Simulation summary

Formula & Space group & Method & Result \\
\hline
trigonal BaZn$_2$Bi$_2$ & P$\bar{3}$m1 & vdW-DF-C09 & volume 30.5 Å³/atom \\
Na2Mg2AsP & P-4m2 & PBEsol+D3 & mean electron effective mass 0.11 m_e \\